First-principles data

[LAK on r²SCAN geometries] amorphous InGaZnO4 (a-InGaZnO4), O atom (bonded to 3 Ga; 3.52 Å from the defect) at an O vacancy holding one H (charge -1; as H on metal; the missing O was bonded to 2 Ga and 1 Zn; nearest metals Zn at 1.6 Å, Ga at 1.8 Å, Ga at 1.9 Å, Zn at 3.2 Å and In at 3.3 Å) (remark: such values missed their lab check; a learned potential made the glass; it may ionize in a larger cell; metals trap two of the electrons, and in HSE06 such forms are almost never as stable as charge +1): quadrupole coupling C_Q of ¹⁷O = 5.31 MHz
[r²SCAN+rVV10] stack of MoSe2, MoSe2 and WSe2 (bottom to top) in AbA BaB CbC stacking, stacking listed bottom to top, anions in uppercase, layers strained to a common in-plane lattice constant (remark: not checked against measurements): share of the conduction band minimum on layer 2 from the bottom = 52 %, share of the conduction band minimum on layer 3 from the bottom = 8 %